Computed values

Formula & Space group & Theory & Remark & Energy of formation [eV/atom] & measured \\
\hline
Sr2CdZnO2Se2 & P3m1 & BLYP & - & -1.99 & - \\
ZrCo2In & Fm-3m & DFT-PBEsol & - & -0.31 & - \\
ordered Al2Te1.5Se1.5 & Cm, No. 8 & MACE-MPA-0 (machine-learned potential) & - & -0.69 & - \\
Ir7Ge3Si & P-6m2, No. 187 & DFT-PBEsol & doubtful: it relaxed to a cell whose proportions differ from the given one's by over 8% & -0.07 & - \\
Cu3SbS4 & P-43m, No. 215 & MACE-MPA-0 (machine-learned potential) & - & -0.23 & Cu3SbS4 (I-42m): formation enthalpy = -200 kJ/mol, or -0.259 eV/atom (298 K, EMF) \\
VSn4S10 & P-3m1, No. 164 & BEEF-vdW & doubtful: it includes the strain energy of another functional's geometry & -0.47 & - \\
Sb4N6S & Pnnm, No. 58 & DFT-r2SCAN & - & 0.86 & - \\
MgMnCu4Al2 & P4/mmm, No. 123 & DFT-PBEsol & not the ground state & -0.13 & - \\
Ti4AuAl3 & P4/mmm, No. 123 & rev-vdW-DF2 & doubtful: it includes the strain energy of another functional's geometry & -0.42 & - \\
HfSi & P63/mmc & DFT (LDA) & - & -0.12 & HfSi (Pnma): formation enthalpy = -142 kJ/mol (298 K) \\
ErSnO & P4/nmm, No. 129 & DFT-PBEsol & - & -2.14 & - \\
Ba3CdO4 & Amm2, No. 38 & WC & - & -2.11 & - \\
Ta2WGe2 & P4/mbm, No. 127 & DFT-PBEsol & - & -0.15 & - \\
NiTiO3 & R-3 & DFT-r2SCAN & - & -2.50 & NiTiO3 (trigonal): formation enthalpy = -1202.1 kJ/mol (298 K) \\
CoPtIr2Si5 & P3m1, No. 156 & DFT-r2SCAN & - & -0.42 & - \\
FeMnCo2Ni8 & P-31m, No. 162 & r2SCAN-L & doubtful: it includes the strain energy of another functional's geometry & -0.03 & - \\